According to MACE-MPA-0+D3(BJ) (machine-learned potential), an ultrathin sheet of ordered Hg0.5Zn0.5Cl2 (uniaxial ΔL/L_0 = +0.75% along the in-plane direction orthogonal to a shortest lattice vector) has a strain energy per atom of 0.117 meV per atom and a 2D uniaxial stress σ (positive in tension) of 0.118 N/m.